When Al₄ZnPt₃Ca₂ (P4̄m2, tetragonal) is calculated with r²SCAN, the calculated energy gap is 0.0 eV. We ran HSE06 on AgSb₂F₁₁ (I4/mcm, tetragonal) and found that its calculated energy gap is 3.6 eV. When BaRuCl6 (C2/c) is calculated with HSE06, the calculated energy gap is 1.9 eV. When Pd6SbTe2 (I4mm) is calculated with r²SCAN, the calculated energy gap is 0.0 eV. We ran HSE06 on HgBaF₆ (R3̄m, rhombohedral) and found that its calculated energy gap is 2.5 eV. When CoMoTiHf (F4̄3m, cubic) is calculated with r²SCAN, the calculated energy gap is 0.0 eV. When RhCdAgCl₆ (P3̄1c, trigonal) is calculated with r²SCAN, the calculated energy gap is 1.7 eV. We ran r²SCAN on CuCeTeS (P2₁/c, monoclinic) and found that its calculated energy gap is 0.4 eV. When NpY₂K₂O₆ (C2/m, monoclinic) is calculated with HSE06, the calculated energy gap is 3.6 eV. When BiTa3O9 (P21/m) is calculated with HSE06, the calculated energy gap is 4.3 eV. We ran HSE06 on ordered Sr₀.₅Ca₀.₅TiO₃ (Cmcm, orthorhombic) and found that its calculated energy gap is 3.6 eV. We ran HSE06 on RbSrSb (Pnma) and found that its calculated energy gap is 2.0 eV.